Q: What does r2SCAN, from the Fermi surface give for trigonal Ta3Sc4N5 (P-3m1)?
A: The mean plasma frequency is 2.74 eV.

Task: estimate the r2SCAN, from the Fermi surface result for tetragonal BiY2 (I4/mmm).
Answer: mean plasma frequency 2.80 eV

Task: estimate the r2SCAN+rVV10, from the Fermi surface result for Na3Zn2Bi3 (Cmcm).
Answer: mean plasma frequency 1.08 eV

Q: What does r2SCAN, from the Fermi surface give for monoclinic Ni2NaO4 (C2/m)?
A: The mean plasma frequency is 1.86 eV.

Task: estimate the r2SCAN, from the Fermi surface result for tetragonal Ga4ZnCoLu (P4/mmm).
Answer: mean plasma frequency 4.80 eV